First-principles data

According to RPBE, diffusion of the Si vacancy along the coincidence interface of tetragonal MoSi2(110) with β-Si3N4(0001) (3:1 surface unit cells, twist angle 29.9°, in-plane strain in Si<sub>3</sub>N<sub>4</sub> of 3.1% and 2.8%) (remark: the same calculation in r2SCAN missed its lab check; an idealized interface) has an energy barrier to migration along [-111] of 1.16 eV, an in-plane diffusion barrier normal to [-111] of 1.16 eV, a lowest activation energy for migration along the boundary minus that in the bulk of 0.63 eV and a migration barrier in the easiest direction minus the bulk's, plus the segregation energy of 0.10 eV. At the ωB97M-V/SMD//B3LYP-D4 level, the Sc<sub>2</sub>O<sub>3</sub> cluster model Sc(OH)F(H<sub>2</sub>O)-OSc(OH)<sub>2</sub>(H<sub>2</sub>O) in the intermediate state of its Sc–O bond-breaking reaction with HF in water (3 further explicit waters, etchant at 1 mol/L, a path on which the metal first binds the new group; at this point: with the bond whole and a new group other than water on the metal) shows a Wiberg bond order (WBO) of the scandium–oxygen bond to the leaving group of 0.39, an IAO partial charge of the central Sc of 1.44 e and a partial charge on the leaving oxygen from intrinsic atomic orbital analysis of -0.85 e. According to PBEsol, wurtzite ZnO with Ca on 41.7% of the cation sites (stress-free, one quasi-random Zn28Ca20O48 cell, single domain) (remark: the same calculation in r2SCAN+rVV10 missed its lab check) has a clamped-film piezoelectric coefficient d33,f along c of 22.91 pm/V. According to B2GP-PLYP-D3(BJ)//ωB97X-D3(BJ), the gas-phase dissociative electron attachment e⁻ + Mo(NtBu)(NH2)2 → Mo(NH2)2 + NtBu⁻ (remark: not checked against measurements; a ground state's spin is unsure) has a thermochemical threshold at 0 K of 4.74 eV.